Formula  Symmetry  System  Theory  Remark  Result
zincblende GaAs  -  antisite Ga on the As sublattice paired with a H interstitial defect, charge 0, spin 1/2, about Cs symmetry, nucleus: H with 2 Ga at 1.66 to 1.69 Å, part of the defect, 1.69 Å from the atom with the most spin  DD-PBE0 on HSE06 geometries  -  isotropic ¹H HFCC a_iso -6.34 MHz; ¹H anisotropic hyperfine constant b (A∥ = a + 2b) 3.33 MHz; N↑ − N↓ in the atom's Voronoi cell 0.042 electrons
amorphous In-Ga oxide (In:Ga = 1:1)  -  Ga atom (neighbours O at 1.81, 1.83, 1.85 and 1.87 Å; nearest metal Ga at 2.95 Å; 2.35 Å from the defect) at interstitial H (charge +1; as a hydroxyl; nearest metals Ga at 2.3 Å, Ga at 2.4 Å, Ga at 2.7 Å, Ga at 2.8 Å and In at 2.9 Å)  LAK on r²SCAN geometries  such values missed their lab check; a learned potential made the glass  NQCC C_Q for Ga-71 -16.3 MHz; quadrupole asymmetry parameter η 0.54
AlN(10-10), with one NH2 on each top Al and one H on each top N  -  Hf atom (bonded to 4 N, and to N of the surface) of intact adsorbed Hf(NMe2)4, coverage 1.08 per nm²  r²SCAN ΔSCF on r²SCAN+rVV10 geometries  not checked against measurements; less sure for a transition metal in a compound  Hf 4f7/2 chemical shift ΔE_B relative to Hf with 4 N nearest neighbours in Hf(NMe2)4 vapour -1.25 eV; initial-state part of the Hf 4f7/2 binding-energy shift relative to Hf bonded to 4 N in gaseous Hf(NMe2)4 -0.37 eV; core-hole screening contribution to the Hf 4f7/2 BE shift, referenced to Hf bonded to 4 N in gaseous tetrakis(dimethylamino)hafnium -0.88 eV
interstitial O in amorphous Ga-Zn oxide (Ga:Zn = 1:2)  -  at a site where it rests at charge 0 as a peroxide ion, with O bonded to Zn at 1.97 Å, Zn at 2.04 Å, Zn at 2.20 Å, and O bonded to Zn at 2.01 Å, Ga at 2.20 Å, Zn at 2.50 Å  DD-PBE0  a learned potential made the glass; not checked against measurements, and a related check on crystals missed; one site in one model  E_CBM - E(2-/0) 1.62 eV
Ru(C6H6) on Al/Ru-terminated RuAl(110)  -  -  r²SCAN+rVV10//rev-vdW-DF2  the same calculation in rev-vdW-DF2 missed its lab check; the slab's lower magnetic state isn't used  E_f [reference phases: Ru(s), CH4(g), H2(g)] 6.47 eV
Mo3Si  Pm-3n  B trapped at a vacancy of Si, B next to 12 Mo  DFT (r2SCAN)  -  B vibrational energy ħω (lowest of three modes, frozen host lattice) 30 meV; second-lowest of the three local vibrational mode energies of B (host atoms fixed) 30 meV; highest of the three localised-mode energies of boron (frozen host) 30 meV
perovskite BaSnO3  -  (111) film at 0% biaxial strain, space group R-3c, pseudocubic axes a ≤ b ≤ c  DFT (LDA)  the same calculation in r2SCAN+rVV10 missed its lab check; its symmetry isn't settled; r2SCAN+rVV10 missed a lab check of how strain shifts anatase's soft mode  relative contribution of the soft mode to the lattice dielectric constant along a 0.37; fraction of the b-axis ionic permittivity due to the soft mode 0.37; fraction of the c-axis ionic permittivity due to the soft mode 0.37
third intermediate (INT3) of Si–N bond cleavage by the F⁻ anion in water, SiF3–N(CH3)SiH3 SiCN model cluster  -  3 further explicit waters, etchant at 1 mol/L, associative path; at this point: adduct  ωB97M-V/SMD//B3LYP-D4  -  Wiberg bond index (WBI) for the Si-N bond to the departing group 0.39; central Si atomic charge (IAO) 1.95 e; net atomic charge of the leaving N from IAO population analysis -0.78 e; WBI(Si–O, new bond) 0.58
amorphous In-Zn mixed oxide with a molar In-to-Zn ratio of 1:5  -  Zn atom (bonded to 4 O; 3.84 Å from the defect) (the lower in shift of 2 such) at interstitial H (charge -1; as a hydroxyl; nearest metals Zn at 2.0 Å, Zn at 2.3 Å, Zn at 2.5 Å, Zn at 2.5 Å and Zn at 2.8 Å)  DFT (r2SCAN)  not checked against measurements; a learned potential made the glass; it may ionize in a larger cell; metals trap two of the electrons, and in HSE06 such forms are almost never as stable as charge +1; without the cell's charged background, about 0.2 eV higher per unit of positive charge; with the core hole its sign may differ  initial-state ΔBE(Zn 1s) vs. the Zn mean in the defect-free film 0.09 eV; Zn 1s BE shift (initial state only, same atom, defective minus pristine) 0.28 eV
m-HfO2  -  Ca-for-Hf substitution paired with a Ti-for-Hf substitution, charge -1, spin 1/2, about C1 symmetry, nucleus: Ti with 6 O at 1.84 to 2.16 Å, part of the defect, 2.78 Å from the atom with the most spin  r²SCAN on HSE06 geometries  transition-metal guests' couplings missed their lab check; this charge is never the stable one; in a test radical the isotropic part was over 25% off the all-electron value  isotropic hyperfine parameter a for ⁴⁷Ti 3.02 MHz; A_dip(⁴⁷Ti) (A∥ = A_iso + 2A_dip) 0.11 MHz
bare (111)-oriented copper surface  -  O atom (in CO; bonded to C; one of 2 alike) of the adsorbed product of the step W(CO)5* → W(CO)4* + CO* (earlier: W(CO)6 dissociates at its bond to CO), coverage 1.14 × 10¹⁴ cm⁻²  RPBE ΔSCF on r²SCAN+rVV10 geometries  its lab check passed, but had no case like this; the product may have lower forms  O 1s core-level binding energy relative to E_F (calibrated against one experimental peak) 531.33 eV
orthorhombic SrBi2Ta2O9  Cmc2_1, no. 36  Pd interstitial defect  DFT (r2SCAN)  the spin is unsure; a lower state may be missing  m_loc(Pd), q = +1, PAW-sphere projection 0.67 μB
bare (110) surface of rutile GeO2  -  reaction Ge* + 2 AlCl3(g) → [2 Al in Ge's place, with 2 Cl adsorbed]* + GeCl4(g) at a top Ge atom (originally bonded to 5 O), 1.43 nm² surface cell  ωB97M-V//r²SCAN+rVV10  not checked against measurements; sensitive to the slab's thickness; the new atom lies far from the old one's site  ΔE of the conversion reaction -4.98 eV
gas-phase conversion of Ga(CH3)2I to Ga(CH3)I2 via protonolysis by HI with release of CH4  -  -  PBE0-D3(BJ)//ωB97X-D3(BJ)  -  ΔH_r(T = 298 K) -139.0 kJ/mol
zincblende Si0.5Ge0.5  -  B-for-Si substitution paired with a Si-site vacancy, an ordered alloy, charge 0, Cs symmetry, local vibrational mode: the 3rd highest of 3, mainly a stretch of Ge-B  DFT (r2SCAN)  the cell may be too small; may depend on the cell's size and k-points  mode kinetic energy fraction on the defect B 0.90; kinetic energy fraction of the mode localized on a Ge neighbor at 2.18 Å from the defect B 0.04; angle of the mode eigenvector to a ⟨111⟩ axis at the defect's boron atom 12 deg
Cu adsorbed on free-standing monolayer 1T-PtSe2  -  -  r²SCAN+rVV10 + SOC  at one charge the adatom has sunk in, nearly as a split interstitial; such values missed their lab check  E(-/0) - E_VBM 1.16 eV; E_CBM - E(-/0) 0.23 eV; Fermi-level position of the 0/-1 charge-state transition, with the vacuum level as zero -4.59 eV
zincblende GaP  F-43m, no. 216  Cd-for-Ga substitution paired with a Cd-for-Ga substitution, ground-state configuration in each charge state  DFT (r2SCAN)  not checked against measurements  lowest of the three principal elastic dipole components, charge -1, Fermi level pinned to the VBM (positive = lattice dilation) 4.2 eV; intermediate principal value of the elastic dipole tensor (positive = expansive) for charge state -1, Fermi level at the VBM 12.0 eV; largest eigenvalue of the defect force-dipole tensor at charge -1, with the Fermi level at the valence band edge (positive when the defect expands the lattice) 12.6 eV
InP (F-43m) with B on 1.56% of the In sites (3.1×10²⁰ cm⁻³)  -  periodic array of neutral dopants, at the undoped r2SCAN+rVV10 lattice, no spin-orbit coupling  LAK on r²SCAN geometries  the same calculation in HSE06 missed its lab check  calculated dopant-induced band-gap change ΔE_g between host-derived band edges -0.122 eV
Y2O3(111) (bixbyite, hydroxylated, bridging OH: 3.1 nm⁻²)  -  C atom (in C2H5S; bonded to 2 H, C and S) of reacted EtSH (split into C2H5S (on Y) and H (on O)), coverage 0.52 × 10¹⁴ cm⁻²  PBEsol ΔSCF on r²SCAN+rVV10 geometries  not checked against measurements; other products may be lower  C 1s core-level shift vs. C bonded to 2 H, C and S in gas-phase EtSH -2.27 eV
(101) surface of α-cristobalite SiO2 with 4.9 Q³ silanols/nm²  -  band of the Mo-O stretch of O bonded to Mo (the higher in wavenumber of 2 such; one mode per cell) at the reacting site after the step O-SiMe3* + MoO2Cl2 → O-MoO2Cl* + SiMe3Cl (earlier: SiMe3(NMe2) binds at O-H and loses NMe2 as HNMe2), cell area 1.6 nm²  rev-vdW-DF2  the product may have lower forms  mean length of the bonds involved in the stretch 1.687 Å
a shorted capacitor of polar (Pca21) Hf0.5Zr0.5O2 (111) between Ru(0001) electrodes  -  6 cation planes thick, ordered alloy, hcp Ru strained to fit the film, abrupt single-domain model, polarization counted from cubic fluorite, with Mo in place of the metal of the electrode's first plane at its top interface, polarized toward the top interface  HSE06 band edges on the r²SCAN+rVV10 line-up  this method missed its lab check  Schottky barrier for electrons Φ_Bn (P away from the contact) 2.18 eV; electron barrier height for polarization directed toward the interface 1.71 eV; hole injection barrier at the electrode from which the polarization points away 3.56 eV; hole SBH at the interface on the head side of the polarization vector 4.03 eV
the reaction Ni(iPr-dad)2* → Ni(CH3CH(CH3)NCHCHNC(CH3)CH3)(iPr-dad)* + H* on Ni/Si-terminated NiSi(111) precovered with 1.3 N(CH3)2 per nm²  -  1.54 nm² cell, iPr-dad: 1,4-diisopropyl-1,4-diazabutadiene  RPBE//rev-vdW-DF2  the reactant is unbound in this method, so this means little  reaction barrier measured from the adsorbed reactant 1.01 eV
monoclinic ZrO2  -  Cl-for-O substitution paired with a Mg-for-Zr substitution, ground-state configuration in each charge state  DD-r²SCAN  not checked against measurements  E(2-/-) - E_VBM 5.66 eV; pressure coefficient of the (-1/-2) charge transition level with respect to the valence band edge 21 meV/GPa; pressure derivative of the (-1/-2) level depth below the conduction-band minimum -19 meV/GPa
H loss from SiH3N(CH3)2* to give SiH2N(CH3)2* and H* on the Si-terminated (111) facet of NiSi2 already carrying 8.7 Cl adatoms per nm²  -  surface cell area 1.15 nm²  optB88-vdW//rev-vdW-DF2  the same calculation in rev-vdW-DF2 missed its lab check on clean surfaces' barriers; the surface itself rearranges; the layer rearranges into a higher form than its reference, and a lower one may exist; it binds differently on the clean surface  transition-state energy relative to that on the clean surface, both referenced to the gas phase 1.56 eV
silicon (001)-2x1 passivated with hydrogen except at the sites involved  -  reaction C3H7* → H* + C3H6(g) (β-hydride elimination; the group's β H atom goes to the Si atom that bore the alkyl) at the two atoms of one dimer (Si-C3H7 and Si-H), 2.36 nm² supercell  rev-vdW-DF2//r²SCAN+rVV10  not checked against measurements  energy barrier 3.01 eV; E(TS) − E(adsorbed products) 1.72 eV
chd adsorbed on Mo(110) precovered with 2.3 acac per nm²  -  1.75 nm² cell, acac: acetylacetonate, chd: 1,3-cyclohexadiene  rev-vdW-DF2  this method missed its lab check on clean surfaces; the layer has a lower arrangement that the search missed; the clean surface's cell may differ in width  ΔΔE_ads vs. clean surface (positive = weaker binding) 1.16 eV
substitutional tin (Sn_Ga) near the interface in an amorphous Al2O3-on-InGaZnO4 stack, both layers amorphous  -  d_int = 2.5 Å (in a-InGaZnO4, from interface #2)  TASK  one site in one model; shallow levels aren't counted  stable charge state across the a-InGaZnO4 band gap 1 e
diamond (C)  -  substitutional Al atom paired with a substitutional Sn atom, charge 0, spin 1/2, about Cs symmetry, nucleus: Sn with 6 C at 1.95 to 2.42 Å and 1 Al at 2.32 Å, part of the defect, 2.13 Å from the atom with the most spin  hybrid DFT (HSE06)  the isotropic part lacks core polarization  smallest-magnitude ¹¹⁹Sn A-tensor principal component -304 MHz; intermediate-magnitude principal component of the tin-119 hyperfine interaction -312 MHz; largest-magnitude principal value of the ¹¹⁹Sn hyperfine tensor -402 MHz
bixbyite In2O3  Ia-3  Mg on In's site next to Sn on In's site, charge +1, spin 1/2, on the In site with 6 O at a mean 2.18 Å and the In site with 6 O at a mean 2.19 Å, about C1 symmetry, nucleus: Sn with 6 O at 2.06 to 2.10 Å, part of the defect, 5.13 Å from the atom with the most spin  PBEsol on HSE06 geometries  the isotropic part lacks core polarization  isotropic component of the tin-119 hyperfine tensor 6.26 MHz; A_dip(¹¹⁹Sn) (A∥ = A_iso + 2A_dip) -0.28 MHz
amorphous phase of In-Ga-Zn-O with 2:1:3 cation stoichiometry  -  Ga atom (bonded to 4 O; 3.51 Å from the defect) at an O vacancy (charge +2; the missing O was bonded to 2 In and 2 Zn; nearest metals In at 2.3 Å, In at 2.6 Å, Zn at 2.7 Å, Zn at 3.0 Å and Zn at 3.1 Å)  LAK on r²SCAN geometries  such values missed their lab check; a learned potential made the glass  NQCC C_Q for Ga-71 -7.0 MHz
NH2/β-Si3N4(10-10) (clean surface)  -  undissociated, 0.76 molecules/nm²  rev-vdW-DF2//r²SCAN+rVV10  not checked against measurements; a bond of the surface opens  adsorption energy (negative if bound) -4.79 eV
4H-SiC  P63mc  Be on Si's site next to Mg on Si's site, 4H polytype, charge -1, spin 1/2, on the hexagonal site of Si and the hexagonal site of Si, about C1 symmetry, nucleus: C with 4 Si at 1.88 to 1.91 Å, 2.89 Å from the atom with the most spin  PBEsol on HSE06 geometries  may be spin-contaminated  isotropic HFCC for ¹³C 11.0 MHz; ¹³C anisotropic hyperfine parameter b (A∥ = a + 2b) 9.62 MHz; N↑ − N↓ in the atom's Voronoi cell 0.088 electrons